Calculated properties

PBEsol gives the Ba-Ni-Ag compound Ba₆NiAg (P3̄1c) a density of states within about 0.4 eV of the Fermi energy of 0.968 states/eV per atom, a VRH shear modulus G of 7.17 GPa, a Young's modulus (Voigt–Reuss–Hill average) of 18.12 GPa, a C11 of 22.86 GPa, a C12 of 7.87 GPa and a C13 of 7.06 GPa.
PBEsol gives the hafnium zirconium niobium sulfide HfZr₂NbS₈ (I4/mmm) a density of states within about 0.4 eV of the Fermi energy of 0.566 states/eV per atom.
HSE12 gives Sr₃In₂O₄Te₂ (R3̄m) (external pressure of 3 GPa) a density of states within about 0.4 eV of the Fermi energy of 0.218 states/eV per atom.
PBEsol predicts that AgGaTe2 (Amm2) (-1.6% uniaxial strain along [010]) has a density of states within about 0.4 eV of the Fermi energy of 0.262 states/eV per atom, a strain energy of 0.778 meV atom⁻¹ and a uniaxial normal stress (compression negative) of -0.539 GPa.
r2SCAN predicts that Mg₂In₄AlZnSn₄ (I222) (-1% isotropic strain within the (010) plane) has a density of states within about 0.4 eV of the Fermi energy of 0.337 states/eV per atom and an average of the two in-plane principal stresses (tension taken as positive) of -1.024 GPa.
LAK predicts that the Fe-Pd compound Fe₃Pd₅ (Cmmm) (in the ferromagnetic phase) has a density of states within about 0.4 eV of the Fermi energy of 0.647 states/eV per atom, a near-EF spin polarization of -64.76 % and a highest spin moment of any atom of 3.446 Bohr magnetons.
PBEsol gives the Hf-Pd-Ag-Al compound HfPdAgAl (P4₂/mmc) a density of states within about 0.4 eV of the Fermi energy of 0.401 states/eV per atom.
PBEsol predicts that Ni₈B₃C (P422) has a density of states within about 0.4 eV of the Fermi energy of 0.627 states/eV per atom.